(111)-oriented polar orthorhombic ZrO₂ (space group Pca2_1) between short-circuited (0001)-oriented ruthenium electrodes, 6 cation planes thick, hcp Ru strained to fit the film, abrupt single-domain model, polarization counted from cubic fluorite, at the interface that the polarization points toward by r2SCAN+rVV10 (remark: not checked against measurements) => distance along the interface normal from the film's last cations to the 1st electrode layer 2.79 Å, electrode rumpling (first atomic layer) 0.15 Å, area-normalized Bader charge of the adjacent half-electrode -0.74 e/nm², average net Bader charge of the outermost O in the film -1.28 e, maximum height of the film's O atoms above its outermost cation plane 0.79 Å